compound  system  method  remark  O 1s binding energy shift without final-state effects, relative to the O average in the defect-free film [eV]  O 1s BE shift (initial state only, same atom, defective minus pristine) [eV]
amorphous InGaZnO4  O atom (bonded to 2 Ga and 1 Zn; 2.94 Å from the defect) at an O vacancy (charge +2; the missing O was bonded to 2 Ga and 1 Zn; nearest metals Zn at 1.9 Å, Ga at 2.1 Å, Ga at 2.7 Å, In at 3.6 Å and Ga at 3.8 Å)  r2SCAN meta-GGA  not checked against measurements; a learned potential made the glass; includes a lasting rearrangement of the glass; without the cell's charged background, about 0.2 eV higher per unit of positive charge; with the core hole its sign may differ  -0.30  -0.34